## cubic TiS2, (110) biaxial strain, ε = -1.5%
DFT-PBEsol results
remark: doubtful
lowest optical-branch frequency at the BZ center (negative for an imaginary mode): 85.87 cm⁻¹

## paraelectric BaAl2O4
DFT (LDA) results
lowest optical-branch frequency at the BZ center (negative for an imaginary mode): 49.03 cm⁻¹

## Nb2Co3Cu (R-3m, no. 166)
DFT-r2SCAN results
remark: doubtful: the cells may be in different spin or electronic states, so their differences needn't come from the stated change
lowest optical-branch frequency at the BZ center (negative for an imaginary mode): -89.96 cm⁻¹

## InGa2BAs4 (R3m, no. 160)
PET-MAD-S 1.6 (machine-learned potential) results
lowest optical-branch frequency at the BZ center (negative for an imaginary mode): 43.41 cm⁻¹

## WAl5 (R32, no. 155), +3.6% strain applied along the [1-100] axis
DFT-r2SCAN results
lowest optical-branch frequency at the BZ center (negative for an imaginary mode): 149.3 cm⁻¹

## Na2SrPbCl6 (R3, no. 146), at the lattice parameters of Na2SrPbBr6
DFT-PBEsol results
lowest optical-branch frequency at the BZ center (negative for an imaginary mode): 53.24 cm⁻¹
orientationally averaged electronic relative permittivity εr,∞: 2.825
directionally averaged long-wavelength refractive index: 1.681
extraordinary minus ordinary refractive index: 0.003

## Cs2SrF4 (I4/mmm, no. 139), (001) biaxial strain, ε = +1%
DFT-HSE06 results
lowest optical-branch frequency at the BZ center (negative for an imaginary mode): 16.30 cm⁻¹

## CoPdAgIn (Pmmm), on the lattice of PtPdAgIn
MACE-MPA-0 (machine-learned potential) results
lowest optical-branch frequency at the BZ center (negative for an imaginary mode): 53.92 cm⁻¹

## BaScSiF (P4/nmm, no. 129), (100) biaxial strain, ε = -1.5%
DFT-HSE06 results
lowest optical-branch frequency at the BZ center (negative for an imaginary mode): 64.44 cm⁻¹

## GaAl2B2Sb5 (R3m)
PET-MAD-S 1.6 (machine-learned potential) results
lowest optical-branch frequency at the BZ center (negative for an imaginary mode): 39.88 cm⁻¹
orientation-averaged phonon thermal conductivity at room temperature: 20.79 W/mK
κL (⊥ c, 300 K): 24.07 W/mK
average κL at room temperature (isotopically pure): 21.56 W/mK

## Sr2N2Cl (C2/c, no. 15)
MACE-MPA-0 (machine-learned potential) results
lowest optical-branch frequency at the BZ center (negative for an imaginary mode): 72.93 cm⁻¹

## SrIrGe2 (R-3m, no. 166)
MACE-MPA-0 (machine-learned potential) results
lowest optical-branch frequency at the BZ center (negative for an imaginary mode): 71.82 cm⁻¹

## Cs2BaMnBr6 (P-3m1), on the lattice of Cs2SrMnBr6
DFT-PBEsol results
lowest optical-branch frequency at the BZ center (negative for an imaginary mode): 16.32 cm⁻¹

## Mn3Sn (Pm-3m, no. 221)
DFT-r2SCAN results
remark: not the ground state
lowest optical-branch frequency at the BZ center (negative for an imaginary mode): 144.4 cm⁻¹

## SiF4 (I-43m, no. 217)
rVV10 results
lowest optical-branch frequency at the BZ center (negative for an imaginary mode): 113.1 cm⁻¹

## ZrNi2Si2 (I4/mmm, no. 139), -2.25% equibiaxial strain in (110), other strain components zero
PET-OMat-S (machine-learned potential) results
lowest optical-branch frequency at the BZ center (negative for an imaginary mode): 170.9 cm⁻¹